First-principles data

Task: estimate the r2SCAN result for CuAu2F12 (space group C2/c).
Answer: effective density of states in the valence band at room temperature 1.6e+21 cm⁻³, E(VB) − E(VB−1) in the spin channel of the valence-band maximum 0.00 eV and absolute VBM↑–VBM↓ separation 0.65 eV

Q: What does r2SCAN give for CuAl2CrTi2S8 (space group Cm)?
A: The heat of formation is -1.26 eV/atom.

Task: estimate the r2SCAN result for orthorhombic VNb6Ti (space group Cmmm, orthorhombic).
Answer: colour parameter L* 79, a* coordinate in CIELAB color space 1, CIELAB b* 2 and metric chroma C*ab 2

Q: What does r2SCAN give for cubic Ir2Ta4N (space group Fd-3m, cubic)?
A: The average Bader charge of Ta is 1.42 e, the average Bader charge of Ir is -1.91 e and the average Bader charge of N is -1.85 e.

Q: What does r2SCAN+rVV10 give for C13H18ClNO2 (space group P-1)?
A: The volume is 8.6 A^3/atom.

Task: estimate the r2SCAN result for tetragonal Al2AuSc3 (space group P4/mmm, tetragonal).
Answer: volume 19.4 A^3/atom

Task: estimate the r2SCAN result for tetragonal Ag2Mg2Y (space group I4/mmm, tetragonal).
Answer: reflectance trough wavelength 390 nm and reflectance at the dip 45 %

Task: estimate the r2SCAN+rVV10 result for La4BiSb2Te (space group P2/m).
Answer: plasma energy 3.09 eV, square root of the mean-square Fermi velocity 6.62 ×10⁵ m/s, electrical resistivity times electron MFP 34.3 ×10⁻¹⁶ Ω m², minimum plasma frequency 3.04 eV, maximum plasma frequency 3.14 eV and product of bulk resistivity and mean free path (ρ0λ) along the optimal axis 33.6 ×10⁻¹⁶ Ω m²

Q: What does r2SCAN+rVV10 give for monoclinic In5LiI6 (space group C2/m, monoclinic)?
A: The mean Bader atomic volume of lithium is 4.4 Å³, the mean Bader atomic volume of indium is 30.4 Å³ and the mean Bader atomic volume of iodine is 46.3 Å³.

Q: What does r2SCAN give for Y2Ni3AuSi4 (space group P-4m2)?
A: The interband imaginary permittivity ε″ at 3 eV is 12 and the interband imaginary permittivity ε″ at 5 eV is 9.0.

Task: estimate the r2SCAN+rVV10 shifted to the HSE06 gap result for monoclinic AcTl5Se4 (space group C2/m, monoclinic).
Answer: n(589 nm) nearly ⊥ bc 3.68, index of refraction for b-polarized light (589 nm) 3.90 and refractive index (589 nm, 7° from c) 3.95

Task: estimate the r2SCAN result for rhombohedral IrTi3S6 (space group R-3, rhombohedral).
Answer: interband imaginary permittivity ε″ at 3 eV 9.0 and interband imaginary permittivity ε″ at 5 eV 8.7